Computed values

| formula | symmetry | functional | remark | result |
|---|---|---|---|---|
| Ta2NbPt3 | Pmma | r²SCAN | - | PDOS(E_F) of tantalum 5d orbitals per eV per atom of Ta 0.49; PDOS(E_F) of niobium 4d orbitals per eV per atom of Nb 0.75; PDOS(E_F) of platinum 5d orbitals per eV per atom of Pt 0.27 |
| Sr2PtBr8 | C2/m | r2SCAN+rVV10 | - | m_h* (∥ b) 0.83 m0; hole effective mass perpendicular to the ab plane 2.3 m0; m_h* (∥ a) 25 m0 |
| BaAuAl2Sn | I4mm | r²SCAN | - | V/N 24 Å³/atom |
| Nb4Rh5Zn | P4/mmm | r²SCAN | - | bulk modulus 227 GPa |
| Ca3Pd2Au | Cmmm | r²SCAN | - | number of electrons in occupied 4d states per Pd atom 9.7; occupied Pd 4d band center relative to the Fermi level -2.75 eV; number of electrons in occupied 5d states per Au atom 9.8; occupied Au 5d band center relative to the Fermi level -4.86 eV |
| Ni2AgGa2 | P4/mbm | r²SCAN | - | V_zz at the Ga nucleus -6.18 ×10²¹ V/m²; η of the EFG at Ga 0.81; magnitude of the Ga quadrupole coupling constant 25.6 MHz; Ga NQR frequency ν_NQR (highest line) 14.1 MHz |
| Li2YPO | P4/mmm | r2SCAN shifted to the HSE06 gap | - | n(E ⊥ c) at 589 nm 2.68; index of refraction along c at a wavelength of 589 nm 2.61 |
| CsTl3Se2 | C2/m | r2SCAN+rVV10 shifted to the HSE06 gap | - | n(0) 2.93; high-frequency dielectric constant ε_∞ 8.61; RI at 589 nm 3.67; birefringence in the long-wavelength limit 0.244; optical birefringence at 589 nm 0.486; direct optical absorption onset E_onset at 1 μm⁻¹ 1.64 eV |
| Rb3PrTb2S6 | C2/m | r2SCAN+rVV10 shifted to the HSE06 gap | 4f levels left out | direct optical absorption onset E_onset at 1 μm⁻¹ 3.69 eV; calculated offset of the absorption onset above the band gap 0.54 eV; direct optical absorption onset E_onset at 10 μm⁻¹ 3.79 eV; α_dir(589 nm) 0.00 per μm; ideal PCE at 0.5 μm absorber thickness (direct transitions only) 0.6 % |
| BiInSn2S5 | Cmc21 | r2SCAN+rVV10 | - | CBM effective mass 0.43 m0 |
| Li3PdF6 | R-3 | r²SCAN | - | n-type DOS effective mass 15 m0; electron effective density of states (Nc) at 300 K 1.5e+21 cm⁻³; energy separation to the next conduction band of the same spin 0.00 eV; ΔE from CBM to opposite-spin CBM 0.01 eV; DOS effective mass m*_DOS (holes) 24 m0; hole effective density of states (Nv) at 300 K 3e+21 cm⁻³ |
| CsSmSe2 | R-3m | r2SCAN+rVV10 | - | V_zz at the Cs nucleus -13.8 ×10²¹ V/m²; η of the EFG at Cs 0.00; magnitude of the Cs quadrupole coupling constant 1.14 MHz; Cs NQR frequency ν_NQR (highest line) 0.245 MHz; V_zz at the Se nucleus -0.168 ×10²¹ V/m²; η of the EFG at Se 0.00 |